rhombohedral HgTaTe2 (#166), (0001) face by r2SCAN+rVV10 → specific surface energy 0.23 J/m²
orthorhombic CaAg2Bi2 (#63), (021) face by r2SCAN+rVV10 → specific surface energy 0.76 J/m²
trigonal FeCo4Al (#156), (01-12) face by r2SCAN meta-GGA → specific surface energy 2.33 J/m²
monoclinic Hg3SeS2 (#9), (33-1) face by r2SCAN+rVV10 → specific surface energy 0.35 J/m²
cubic ZrAl3, (221) face by r2SCAN meta-GGA → specific surface energy 1.39 J/m²
double perovskite Ca3TeO6, (10-1) face by r2SCAN meta-GGA → specific surface energy 1.41 J/m²
tetragonal Nb5S4 (#87), (120) face by r2SCAN meta-GGA (remark: perhaps lowered by a distortion) → specific surface energy 1.06 J/m²
trigonal Ti3O (#163), (0001) face by r2SCAN meta-GGA → specific surface energy 1.97 J/m²
cubic PtGe32Si31 (#215), (100) face by r2SCAN meta-GGA → specific surface energy 1.28 J/m²
orthorhombic MgGeN2, (110) face by r2SCAN meta-GGA → specific surface energy 1.92 J/m²
triclinic Ca7BiZr8(BO3)16 (#2), (100) face by r2SCAN meta-GGA (remark: may be polar) → specific surface energy 0.70 J/m²
CaZn2As2 (P-3m1), (0001) surface by r2SCAN meta-GGA → specific surface energy 0.51 J/m²
tetragonal Ca2GeN2 (#135), (110) face by r2SCAN meta-GGA → specific surface energy 0.85 J/m²
C49 HfSi2, (010) face by r2SCAN+rVV10 → specific surface energy 2.06 J/m²
rhombohedral Zr4O (#148), (0001) face by r2SCAN+rVV10 → specific surface energy 2.04 J/m²
cubic La4Bi3 (#220), (321) face by r2SCAN+rVV10 → specific surface energy 0.93 J/m²
triclinic Hg8Zn3MoTe12 (#1), (01-1) face by r2SCAN+rVV10 → specific surface energy 0.34 J/m²
cubic LiAl31 (#221), (100) face by r2SCAN meta-GGA → specific surface energy 1.06 J/m²
monoclinic Ra5YO6 (#12), (001) face by r2SCAN meta-GGA → specific surface energy 0.26 J/m²
cubic Au7Sb (#225), (210) face by r2SCAN meta-GGA → specific surface energy 0.59 J/m²
hexagonal Hf2S (#194), (0001) face by r2SCAN meta-GGA → specific surface energy 1.47 J/m²
Mo2GaC MAX phase (P63/mmc), (20-21) surface by r2SCAN meta-GGA → specific surface energy 1.86 J/m²
tetragonal CaZnBi2 (#129), (100) face by r2SCAN meta-GGA → specific surface energy 0.40 J/m²
tetragonal Al2TeS2 (#109), (110) face by r2SCAN meta-GGA → specific surface energy 0.55 J/m²
hexagonal GaTi4N3 (#194), (20-21) face by r2SCAN meta-GGA → specific surface energy 2.28 J/m²
orthorhombic TmCoGe (#62), (102) face, treated as non-magnetic by GGA-PBEsol → specific surface energy 1.68 J/m²
orthorhombic CsTeF5 (#57), (110) face by r2SCAN+rVV10 (remark: perhaps lowered by a distortion) → specific surface energy 0.18 J/m²
K3GdBr6 (C2), (111) surface by r2SCAN+rVV10 → specific surface energy 0.22 J/m²
cubic Ba2FeNbO6 (#225), (221) face by r2SCAN meta-GGA → specific surface energy 1.17 J/m²
cubic ScNb31N32 (#221), (210) face by GGA-PBEsol (remark: perhaps lowered by a distortion) → specific surface energy 1.94 J/m²
Tb2MgGa2 (P4/mbm), (100) surface by r2SCAN meta-GGA → specific surface energy 1.32 J/m²
rhombohedral BiNi4O8 (#166), (01-15) face by r2SCAN meta-GGA → specific surface energy 0.64 J/m²